Calculated properties

| crystal | space group | system | method | surface energy per unit area [J m-2] |
|---|---|---|---|---|
| (11-20) In₂GaAs₂Sb surface | P3m1 | film 8.6 angstroms in thickness | DFT (PBEsol) | 0.42 |
| (10-10) ZrVC₂ surface | R-3m | film 3.6 angstroms in thickness | MACE-MPA-0 (machine-learned potential) | 2.62 |